First-principles data

- methylated a-SiO₂ representing SiOCH, with surface densities of 2.8 nm⁻² for Si-CH₃ and 1.4 nm⁻² for OH, reaction Ru(acac)2(CO)2 → Ru(acac)2(CO)* + CO (Ru(acac)2(CO)2 = bis(acetylacetonato)dicarbonylruthenium) at a full inhibitor layer of acetic acid (bound by AcOH + OH* → C2H3O2* + H2O; 0.7 per nm²), surface cell area 1.45 nm²: optB88-vdW//r2SCAN+rVV10 (remark: not checked against measurements; one patch of a glass that a learned potential made; the slab may have a lower form) ETS − E(separated reactants) 0.90 eV, transition-state destabilization by the inhibitor (positive if raised), inhibited minus uninhibited surface at their respective best sites 0.49 eV, ΔE_rxn (separated reactants → adsorbed products) 0.50 eV, reaction energy between isolated reactants and isolated products 0.92 eV
- clean distorted cubic-phase TaN(100), reaction Ru(dmbd)(CO)3 → RuC9H10O3* (in which its C bonds to the surface's N; Ru(dmbd)(CO)3 = tricarbonyl(2,3-dimethylbutadiene)ruthenium), 1.54 nm² supercell, gas pressure 10 Pa: transition-state theory on r2SCAN+rVV10 (remark: this method missed its lab check on sticking probabilities; a structure isn't fully relaxed; includes a rearrangement of the surface; its electronic state is in doubt; the adsorbed molecule has a nearly broken bond; the ideal slab's distortion is peculiar to this cell; with estimated vibrations) log10(A / s⁻¹) for the reaction from the adsorbed state at 250 °C 13.6, log10 of the rate constant from the adsorbed state in s⁻¹ at 250 °C -1.4
- bare W(110), reaction HfCp(NMe2)3 → C11H22HfN3* + H* (by C-H scission; HfCp(NMe2)3 = (cyclopentadienyl)tris(dimethylamido)hafnium) at a full inhibitor layer of 1-octanethiol (bound by OctSH → C8H17S* + ½ H2; 6.1 per nm²), 1.48 nm² cell, gas at 10 Pa: transition-state theory on r2SCAN+rVV10 (remark: not checked against measurements; from a constrained structure, not a true saddle; the final products' energy is unknown; the inhibitors move aside, over an unknown barrier; with estimated vibrations) log10(r_net / s⁻¹) per site at 150 °C, competing reactions neglected -155.8, log10(r_net / s⁻¹) per site at 250 °C, competing reactions neglected -127.4, log10(r_net / s⁻¹) per site at 350 °C, competing reactions neglected -108.1
- Si(100)-(2×1), with one H on each dimer atom, carrying the product of Ru(PhEt)(Et-chd) → Ru(PhEt)* + Et-chd, H2 adsorbed, 1.18 nm² cell: rev-vdW-DF2//r2SCAN+rVV10 (remark: not checked against measurements; the precursor's own reaction is doubtful) ΔE_ads for the molecularly adsorbed state (negative = stable) -0.09 eV